Computed values

Within TASK, a C dangling bond (backed by three Si) with Sb in place of the C near the interface of SiO2 on the polar faces of 4H-SiC (1.0 Å into the 4H-SiC from interface 2, the C face, (000-1), of 4H-SiC against SiO2) (remark: one site in one model; shallow levels aren't counted; its depth differs with its charge) is found to have a stable charge state q at EF = EV (4H-SiC) of 1 e and a q at EF = E_CBM (4H-SiC) of 0.00 e.